| compound | space group | case | theory | remark | Q at fixed vacancy concentration [eV] |
|---|---|---|---|---|---|
| Ni2Al3 | P-3m1 | vacancy-mediated Os diffusion, on the Al sublattice, in a pair with one Al vacancy | PBEsol on r2SCAN geometries | the same calculation in r2SCAN missed its lab check | 1.13 |
| tantalum heminitride (Ta2N) | P-31m | vacancy-mediated Ca diffusion, on the Ta sublattice, in a pair with one Ta vacancy | PBEsol on r2SCAN geometries | the same calculation in r2SCAN missed its lab check | 3.68 |
| trinickel silicide (Ni3Si) | Pm-3m | vacancy-mediated Sc diffusion, initial configuration Sc on Ni site plus V(Ni), ground-state pair has Sc shifted to the Si site | RPBE on r2SCAN geometries | the same calculation in r2SCAN missed its lab check; an upper bound | 0.63 |
| vanadium aluminium carbide (V2AlC) | P6_3/mmc | vacancy-mediated Nb diffusion, on the Al sublattice, in a pair with one Al vacancy | PBEsol on r2SCAN geometries | the same calculation in r2SCAN missed its lab check | 1.06 |
| tantalum diboride (TaB2) | P6/mmm | vacancy-mediated Na diffusion, on the Ta sublattice, in a pair with one Ta vacancy | PBEsol on r2SCAN geometries | the same calculation in r2SCAN missed its lab check; a structure wasn't relaxed in its final electronic state | 6.90 |
| pentatitanium trisilicide (Ti5Si3) | P6_3/mcm | vacancy-mediated K diffusion, on the Ti sublattice, in a pair with one Ti vacancy | optB86b-vdW on r2SCAN geometries | the same calculation in r2SCAN missed its lab check | 2.34 |
| titanium mononitride (TiN) | Fm-3m | vacancy-mediated Ir diffusion, on the Ti sublattice, in a pair with one Ti vacancy | PBEsol on r2SCAN geometries | the same calculation in r2SCAN missed its lab check | 3.46 |
| titanium disilicide (TiSi2) | Cmcm | vacancy-mediated Rh diffusion, Ti-site substitution plus Ti vacancy, a < c < b cell convention | DFT (r2SCAN) | this method missed its lab check | 4.07 |